Computed values

When As-substituted Si<sub>3</sub>Ge (P-4m2, 1.04% of Si atoms replaced, dopant density 3.8×10²⁰ cm⁻³) (ordered alloy host, neutral periodic dopants, site surrounded by 2 Si and 2 Ge, undoped r2SCAN lattice kept, Wyckoff site symmetry mm2, no SOC) is calculated with LAK on r2SCAN geometries (remark: not checked against measurements; another form is close in energy, and other methods may prefer it; the sampled k-points may miss some valleys), the E<sub>F</sub> − E<sub>C</sub> (undoped host with the same number of electrons in jellium) is 0.266 eV.
When an O atom (in ClMoO2; bonded to Mo, and to Ti of the surface) of reacted MoO2Cl2 (split into ClMoO2 (on O and Ti) and Cl (on Ti)) on clean rutile-TiO<sub>2</sub>(110) slab (adsorption density 0.87 nm⁻²) is calculated with HSE06 ΔSCF on r2SCAN+rVV10 geometries (remark: not checked against measurements; other products may be lower), the O 1s core-electron binding energy shift (ΔCEBE) relative to O bound to Mo in an isolated MoO<sub>2</sub>Cl<sub>2</sub> molecule is -1.39 eV.
We ran r2SCAN+rVV10 on a surface Co atom (bonded to 9 Co, and to I and Hf of the adsorbate; level with the adsorbate-free surface's top heavy atom; one of 2 alike) beside intact adsorbed HfI4 on adsorbate-free Co (0001) facet (adsorption density 1.19 nm⁻²) and found that its shortest Co-Co bond distance is 2.42 Å, its longest Co–Co bond is 2.48 Å, its Co–I bond length to the adsorbate is 2.67 Å and its Co–Hf bond length to the adsorbate is 2.74 Å.
When an O vacancy with added NH near the interface of Al2O3 on Al0.25Ga0.75N(0001) (0.8 Å into the amorphous Al2O3 from interface 1, the Ga face, (0001), of Al0.25Ga0.75N against Al2O3) is calculated with HISS (remark: one site in one model; the same calculation in HSE06 missed its lab check), the defect transition level (+2/0) above E<sub>V</sub> of Al<sub>0.25</sub>Ga<sub>0.75</sub>N is 0.99 eV.
We ran r2SCAN+rVV10 on SiH<sub>2</sub>I<sub>2</sub>(ads) on clean Pt(111) (coverage 0.94 per nm², reacted: split into SiH (on Pt), H (on Pt) and 2 × I (on Pt), 1 Si-H and 2 I-Si bonds opened) and found that its nonlocal correlation contribution to the adsorption energy (dispersion) is -0.84 eV.
We ran RPBE//rev-vdW-DF2 on Al(CH3)Cp adsorbed on Al/Cu-terminated η2-CuAl(001) (axes b < c < a) (remark: the same calculation in rev-vdW-DF2 missed its lab check) and found that its formation energy relative to Al(s), CH<sub>4</sub>(g) and H<sub>2</sub>(g) is 7.24 eV.
When H interstitial in amorphous InGaZnO<sub>4</sub> (cooling rate 270 K/ps) (sample #7, 168 atoms) is calculated with HSE06 (relaxed in HSE06) + transition-state theory with r2SCAN prefactors (remark: a learned potential made the glass; the activation energy is too high, to judge by measurements), the log₁₀ D<sub>q</sub> (cm² s⁻¹), q = +1, at 100 °C is -17.0, the log₁₀ D<sub>q</sub> (cm² s⁻¹), q = +1, at 200 °C is -13.6, the log₁₀ D<sub>q</sub> (cm² s⁻¹), q = +1, at 300 °C is -11.4 and the log₁₀ D<sub>q</sub> (cm² s⁻¹), q = +1, at 400 °C is -9.8.
We ran DFT-r2SCAN on an In atom (bonded to 5 O and 1 H; to 6 O without the defect; 2.04 Å from the defect) at an O vacancy holding two H (charge 0; as two H on metals; the missing O was bonded to 2 In and 1 Zn; nearest metals Zn at 2.0 Å, In at 2.2 Å, In at 2.5 Å, Zn at 2.7 Å and In at 3.5 Å) in amorphous In-Zn oxide (In:Zn = 5:1) (remark: such values missed their lab check, which had only other elements; a learned potential made the glass; includes a lasting rearrangement of the glass) and found that its ¹¹⁵In nuclear quadrupole coupling constant (C_Q) is -120 MHz and its EFG asymmetry parameter η is 0.69.
We ran r2SCAN ΔSCF on r2SCAN+rVV10 geometries on a surface Mo atom (bonded to H and 10 Mo; level with the adsorbate-free surface's top heavy atom; one of 2 alike) beside the adsorbed product of the step AlHMe2 → AlMe2* + H* on bare Mo(110) (coverage 0.89 per nm²) (remark: its lab check passed, but had no case like this; the product may have lower forms) and found that its E<sub>B</sub>(Mo 3d5/2) (E<sub>F</sub> = 0, calibrated to one experimental line) is 227.73 eV, its E<sub>B</sub>(Mo 3d5/2) − E<sub>B</sub>(substrate Mo 3d5/2) is -0.17 eV, its initial-state contribution to the Mo 3d5/2 core-level shift relative to the substrate peak is -0.04 eV and its final-state (screening) contribution to the Mo 3d5/2 binding energy shift from the substrate line is -0.13 eV.
We ran DD-PBE0 on HSE06 geometries on Li on Zr's site in monoclinic ZrO2 (space group P21/c) (charge -2, spin 1/2, about C1 symmetry, nucleus: Zr with 7 O at 2.05 to 2.27 Å, 4.77 Å from the atom with the most spin) (remark: this charge is never the stable one; the isotropic part lacks core polarization) and found that its ⁹¹Zr dipolar hyperfine term T (A∥ = a<sub>iso</sub> + 2T) is -0.71 MHz.
We ran harmonic transition-state theory on r2SCAN+rVV10//rev-vdW-DF2 on the cleavage of CCCHC(C)O* into CCCHCC* and O* on the Al/Cu-terminated (101) surface of θ-phase CuAl<sub>2</sub> (remark: the same calculation in rev-vdW-DF2 missed its lab check on barriers; the surface itself rearranges; a much lower path may exist) and found that its base-10 logarithm of the forward reaction rate constant in s⁻¹ at 200 °C is 0.9, its base-10 logarithm of the forward reaction rate constant in s⁻¹ at 300 °C is 3.0, its base-10 logarithm of the forward reaction rate constant in s⁻¹ at 400 °C is 4.6 and its lg(k<sub>rev</sub>/s⁻¹) at 300 °C, site-normalised, unit coverages is -4.4.
When Au on Si's site next to Ge on Si's site in diamond cubic Si (space group Fd-3m) (net spin 2 μB at charge +1 and 3 μB at charge 0) is calculated with HISS (remark: the spin is unsure; such values missed their lab check), the E(q = +1, R<sub>eq</sub> of q = 0) − E(q = +1, R<sub>eq</sub> of q = +1) is 0.12 eV, the Huang–Rhys factor in charge state +1, starting from the geometry of charge state 0 is 5.7, the effective phonon energy ħΩ in charge state +1, along the +1/0 configuration coordinate is 20 meV, the E(q = 0, R<sub>eq</sub> of q = +1) − E(q = 0, R<sub>eq</sub> of q = 0) is 0.11 eV, the Huang–Rhys factor in charge state 0, starting from the geometry of charge state +1 is 5.6 and the effective phonon energy ħΩ in charge state 0, along the +1/0 configuration coordinate is 21 meV.
We ran DD-RSH-CAM on Mo-site Be (Be<sub>Mo</sub>) in 2H-molybdenum ditelluride (remark: not converged with the cell's size; a charge may not be stable) and found that its trap level E<sub>t</sub> − E<sub>v</sub> (+1/0) is 0.11 eV and its trap depth E<sub>c</sub> − E<sub>t</sub> (+1/0) is 1.03 eV.
We ran G0W0 from r2SCAN + r2SCAN relaxation energies on Pt on Y's site in rhombohedral YOF (space group R-3m) (remark: spin-orbit coupling matters here, and is left out; less sure for a partly filled d or f shell; the host's gap may be too narrow; not converged with the cell's size; not checked against measurements) and found that its trap level E<sub>t</sub> − E<sub>v</sub> (0/-1) is 2.33 eV and its trap level E<sub>t</sub> − E<sub>v</sub> (-1/-3) is 4.99 eV.
We ran DFT-r2SCAN on an O vacancy with added F near the interface of SiO2 on Si(001) (model 3) (1.8 Å into the amorphous SiO2 from interface 1) (remark: one site in one model; one charge is only metastable; its depth differs with its charge; the same calculation in HSE06 missed its lab check) and found that its energy of the 0/-1 charge transition level above the valence-band maximum of silicon is 0.80 eV.
We ran DFT-r2SCAN on an O atom (bonded to 2 Ga and 1 Zn; 2.61 Å from the defect) at interstitial H (charge -1; as H on metal; nearest metals Ga at 1.6 Å, Zn at 1.8 Å, Ga at 2.8 Å, Ga at 2.9 Å and In at 3.1 Å) in a-InGaZnO (In:Ga:Zn = 1:4:1) (remark: such values missed their lab check; a learned potential made the glass; usually not the lowest form at this charge; includes a lasting rearrangement of the glass) and found that its electric quadrupole coupling constant C_Q of the O-17 nucleus is 4.64 MHz and its EFG asymmetry parameter η is 0.72.